Computed values

Within DFT-r2SCAN, VPO5 [P42/mbc] (-1% uniaxial strain along [001]) is found to have a lowest optical phonon at the zone centre (negative if imaginary) of -48.83 cm⁻¹, a mean electronic relative permittivity of 3.789, a long-wavelength refractive index (mean over directions) of 1.947 and a birefringence (extraordinary less ordinary index) of 0.155.